Simulation summary

cubic Ti6TlSnC2 (Fm-3m) was studied in DFT (PBEsol), where its formation enthalpy equals -0.62 eV per atom.

Within PET-OMat-S (machine-learned potential), Sr3CaAu2P2 (Cm) is found to have a formation enthalpy of -0.89 eV per atom.

Ba7Sb4O (C2/m) was studied in hybrid DFT (HSE06), where its formation enthalpy equals -1.41 eV per atom.

tetragonal Sc4FeCo3 (I4/mmm) was studied in DFT (PBEsol), where its formation enthalpy equals -0.29 eV per atom.

Within r²SCAN+SOC, orthorhombic Ag4Zn8Ga (Pmm2) is found to have a formation enthalpy of 0.01 eV per atom.

Within MACE-MPA-0 (machine-learned potential), monoclinic Ca2Ru3O8 (C2/m) is found to have a formation enthalpy of -1.76 eV per atom.

LiNbOsSn (F-43m) was studied in PET-MAD-S 1.6 (machine-learned potential), where its formation enthalpy equals -0.26 eV per atom.

tetragonal Mg4AlSn (P4/mmm) was studied in vdW-DF-C09 (remark: doubtful: it includes the strain energy of another functional's geometry), where its formation enthalpy equals -0.02 eV per atom.

TaNbSn2S4Se4 (P-1) was studied in TM (remark: doubtful: it includes the strain energy of another functional's geometry), where its formation enthalpy equals -0.69 eV per atom.

orthorhombic MgZnCdSe2Te (Cmc21) was studied in DFT (r2SCAN), where its formation enthalpy equals -0.93 eV per atom.

Within HSE06+D3(BJ), a sheet of Hf3SnSe6Te2 (Cm) (1 layer) (remark: doubtful: it includes the strain energy of another functional's geometry) is found to have a formation enthalpy of -0.94 eV per atom.

Within PET-OMat-S (machine-learned potential), orthorhombic SrCuInSe3 (Cmcm) is found to have a formation enthalpy of -0.88 eV per atom.